DFT results

DFT (PBEsol) predicts that YTiNbIr2 in I-4m2 has a calculated band gap of 0.00 eV. r2SCAN meta-GGA predicts that the (001) Mg8AuAl2 surface in Immm (film thickness 7.1 Å) has a work function of 4.02 eV. vdW-DF2 gives a (10-10) slab of Zr3Mn3Ge2Si (~11 Å thick, indexed on the ordered crystal's axes) a density of states within about 0.2 eV of the Fermi level of 0.853 states/eV per atom, a spin polarisation near the Fermi level of -15.26 % and a largest spin moment on one atom of 2.925 μB. DFT (PBEsol) predicts that the (110) surface of La3Cu2Zn in P4/mmm (5.1 Å film) (remark: doubtful) has a density of states within about 0.2 eV of the Fermi level of 1.424 states/eV per atom. WC gives the (100) TaPd surface in P4/nmm (film thickness 9.8 Å) a calculated band gap of 0.00 eV. HSE06 hybrid DFT predicts that LiNbRhIn in F-43m has a longitudinal speed of sound in a polycrystal of 5.468 km/s, a transverse speed of sound in a polycrystal of 2.954 km/s and an elastic Debye temperature of 393.6 K. PBEsol+U predicts that the (10-10) alpha-uranium(VI) oxide surface in P-3m1 (film thickness 19.5 Å) (remark: doubtful: it includes the strain energy of another functional's geometry) has a surface energy of 0.64 J/m². r²SCAN+D3(BJ) gives a neutral Mo vacancy defect in TiMo2NbS8 in Imm2 (24-atom supercell) (remark: doubtful: the cell, or its vacuum, may be too small for this result) a density of states within about 0.4 eV of the Fermi level of 0.348 states/eV per atom, a spin polarisation near the Fermi level of 10.32 % and a net spin moment of the cell of 2.584 μB. DFT (PBEsol) gives Fe5Co6Si in Immm a bulk modulus of 216 GPa. DFT (PBEsol) gives a neutral Se vacancy defect (next to 2 As) in BaAs2Te2Se6 in P-1 (relative to the pure elements, supercell of 33 atoms) a defect formation energy of 1.14 eV. rev-vdW-DF2 predicts that a neutral Al vacancy defect in ZrRuAl in P31m (27-atom supercell) has a density of states within about 0.4 eV of the Fermi level of 0.678 states/eV per atom. HLE16 predicts that a sheet of Sn2ZnO3 in Pmn21 (2 layers) has a calculated smallest direct gap of 2.733 eV. sX-LDA predicts that Al3B5N5P3 in P1 has a calculated widest gap near the Fermi level of 1.207 eV and a calculated gap between filled and empty levels of 1.207 eV. SevenNet-l3i5 (machine-learned potential) gives the (11-20) surface of MgHfAs2 in R-3m (9.5 Å film) a surface energy of 0.94 J/m². MS-PBEl predicts that a substitutional Ge impurity at the Sn site (site 2 of 3) in La2Pt3AgSn4 in P-4m2 (1 of 16 replaced) (remark: doubtful: it includes the strain energy of another functional's geometry) has a substitution energy of 0.05 eV. AM05 predicts that Sr8Cu7Pd in Pmm2 (middle pair) has a density of states within about 0.4 eV of the Fermi level of 0.528 states/eV per atom. r2SCAN meta-GGA predicts that TiNbMo6 in P4/mmm has a density of states within about 0.4 eV of the Fermi level of 0.619 states/eV per atom. DFT (PBEsol) gives CuPt-ordered InGaSb2 a density of states within about 0.2 eV of the Fermi level of 0.033 states/eV per atom. r2SCAN meta-GGA predicts that a substitutional Cl impurity at the Br site (site 2 of 2) in Cs2TaSBr5 in I4mm (1 of 20 replaced) has a lattice constant a of 7.530 Å, a lattice constant c of 11.12 Å, a mean distance from the doped site to its nearest neighbour of 2.393 Å and a change in volume per atom of -0.363 %. HISS gives Cd2Zn2S3Te in P3m1 (remark: doubtful) a calculated widest gap near the Fermi level of 0.816 eV. DFT (PBEsol) predicts that the (001) Mn5Ga6 surface in Immm (film thickness 5.9 Å) has a density of states within about 0.2 eV of the Fermi level of 0.794 states/eV per atom and a largest spin moment on one atom of 3.301 μB. r2SCAN meta-GGA predicts that CsRbNiCl5 in Imm2 has a transverse speed of sound in a polycrystal of 1.482 km/s and an elastic Debye temperature of 156.3 K. HSE12s gives Au3Ag2In3 in P6_3/mcm a density of states within about 0.4 eV of the Fermi level of 0.232 states/eV per atom. HSE12s predicts that a neutral In vacancy in ZrInSn in Cmcm (36-atom cell) has a density of states within about 0.4 eV of the Fermi level of 0.409 states/eV per atom.